{"compound": "MgLaAg2Hg2", "space_group": "P-3m1", "method": "DFT-PBEsol", "computed E_gap [eV]": 0.00}
{"compound": "orthorhombic sodium fluoborate", "method": "hybrid DFT (HSE06)", "computed E_gap [eV]": 10.26}
{"compound": "Mo3WO12", "space_group": "Cm, #8", "system": "+2.4% biaxial strain in the (001) plane", "method": "HISS", "computed E_gap [eV]": 3.45}
{"compound": "InGa5P6", "space_group": "P-4m2, #115", "method": "DFT-PBEsol", "computed E_gap [eV]": 1.37}
{"compound": "Tl2HgSiSe4", "space_group": "I-42m, #121", "system": "+3% biaxial strain in the (100) plane", "method": "hybrid DFT (HSE06)", "computed E_gap [eV]": 1.62}
{"compound": "AlSn2GeC3N", "space_group": "Pm", "method": "mBJ", "computed E_gap [eV]": 2.35}
{"compound": "Cd2Cu", "space_group": "P4/mmm, #123", "method": "WC", "computed E_gap [eV]": 0.00}
{"compound": "Mo4AlC2As", "space_group": "P-6m2", "system": "on the lattice of Nb4AlC2As", "method": "hybrid DFT (HSE06)", "computed E_gap [eV]": 0.00}